{"formula": "aluminum arsenide", "sg": "F-43m", "case": "substitutional In on the Al site at the Al-core 90° Shockley partial, Burgers vector 1/6⟨112⟩, line along ⟨110⟩, glide plane (111), core structure: glide set, with the double-period reconstruction, one defect per 16.1 Å of line", "xc": "HSE06 on r2SCAN geometries", "remark": "not checked against measurements", "equilibrium charge state q at the dislocation core for EF = E_VBM + Eg/2 [e]": 0.00, "lowest-formation-energy charge state in the bulk crystal, EF at midgap [e]": 0.00}
{"formula": "an extra Ga atom in amorphous HfO2", "case": "Fermi level at mid-gap", "xc": "HSE06 on r2SCAN geometries", "remark": "not checked against measurements; a learned potential made the glass", "preferred charge state [e]": 3}